Computed values

formula & space group & system & functional & remark & conduction-band effective mass [m_0] & lab value \\
\hline
WMo$_{2}$Se$_{4}$Te$_{2}$ & P3m1 & +3.6% uniaxial deformation along [11-20], cell otherwise fixed & rev-vdW-DF2 & - & 0.69 & - \\
C$_{4}$H$_{10}$Se & P2$_{1}$ & P = 2 GPa & rVV10 & - & 0.97 & - \\
monoclinic digallium trisulfide & Cc & (001)-plane biaxial strain: +2.4% & HSE06 hybrid DFT & - & 0.29 & - \\
C$_{4}$H$_{8}$N$_{12}$S$_{6}$ & P2$_{1}$/c & - & PBEsol+D3(BJ) & - & 2.47 & - \\
C$_{2}$Cl$_{3}$N & Cmc2$_{1}$ & P = 3 GPa & rVV10 & - & 1.26 & - \\
C$_{8}$H$_{9}$BrN$_{2}$O$_{3}$ & P-1 & - & r2SCAN+D4 & doubtful & 3.95 & - \\
YGaI2Cl2 & P-1 & -1% biaxial strain in the (001) plane & rVV10 & doubtful & 1.17 & - \\
Cs2Rb2HgSb2 & R-3m & -2% biaxial strain in the (0001) plane & r2SCAN meta-GGA & - & 0.30 & - \\
Li2CrBr4 & C2/m & +1.6% biaxial strain in the (010) plane, other dimensions held & HSE06 hybrid DFT & - & 1.70 & - \\
BaSrHfS$_{4}$ & Cmmm & (001)-plane biaxial strain: +1% & r2SCAN meta-GGA & doubtful & 0.27 & - \\
Na4ZnBi2 & R-3m & - & r2SCAN meta-GGA & - & 0.13 & - \\
InAl$_{2}$P$_{3}$ & C2/m & - & SCAN & doubtful & 0.25 & - \\
Pb$_{2}$SSe & - & atomically thin sheet, in-plane ε$_{xx}$ = ε$_{yy}$ = +1.6% & DFT-LDA & - & 0.14 & - \\
C$_{24}$H$_{56}$BiI$_{9}$N$_{4}$ & P-1 & +1.5% axial strain in the [010] direction & r2SCAN meta-GGA & - & 6.32 & - \\
tungstia & P-42$_{1}$m & (110)-plane biaxial strain: +0.5% & DFT (PBEsol) & doubtful & 0.32 & unstrained WO3 (P21/c): electron mass = 0.9 m_e (298 K, approximate value) \\
C5H4Br2OS2 & C2/c & at 3 GPa & HLE16 & - & 1.62 & - \\
platinous sulfide & P4$_{2}$/mmc & (001)-plane biaxial strain: -1.5% & r2SCAN meta-GGA & - & 1.08 & - \\
orthorhombic germanium(II) sulfide & Pnma & - & r2SCAN+rVV10 & - & 0.29 & - \\
C$_{13}$H$_{6}$F$_{3}$I$_{2}$N & P2$_{1}$2$_{1}$2$_{1}$ & P = 6 GPa & DFT-LDA & - & 2.80 & - \\
InScGe$_{2}$O$_{7}$ & C2 & - & DFT (PBEsol) & - & 0.37 & - \\
delafossite CuInO2 & R-3m & +4.5% shear strain between [1-100] and [11-20] & r2SCAN+D3(BJ)+SOC & - & 0.51 & - \\
C12H14Cl4N4O2Pt & P-1 & at 4.5 GPa & r2SCAN+D3(BJ) & - & 2.49 & - \\
Cu2MgSnSTe3 & Cm & - & r2SCAN meta-GGA & doubtful & 0.10 & - \\
Ba$_{3}$ZnAs$_{2}$O & P4/mmm & P = 1 GPa & GLLB-SC & - & 0.46 & - \\
M-fergusonite lutetium orthoniobate & - & -1% axial strain in the [010] direction & DFT (PBEsol) & doubtful & 1.54 & - \\
Al$_{5}$Ga$_{3}$N$_{8}$ & C222 & +1.5% uniaxial deformation along [100], cell otherwise fixed & HSE06 hybrid DFT & - & 0.33 & - \\
Na$_{4}$Cu$_{2}$PSb & Amm2 & - & DFT (PBEsol) & - & 0.25 & - \\
Cs$_{3}$KAg$_{2}$P$_{2}$ & Pm & - & r2SCAN meta-GGA & doubtful & 0.45 & - \\
carbon dioxide & R-3c & P = 1 GPa & r2SCAN+D3(BJ) & - & 0.71 & - \\
Zn$_{4}$SSe$_{2}$Te & Pmm2 & P = 2 GPa & mBJ & - & 0.20 & - \\
C$_{2}$N$_{4}$O$_{4}$S$_{3}$ & C2/c & (001)-plane biaxial strain: -3% & r2SCAN+rVV10 & - & 2.46 & - \\
C7H3F2P & P21/m & - & HSE06+D3(BJ) & doubtful: the cell isn't fully relaxed & 2.46 & - \\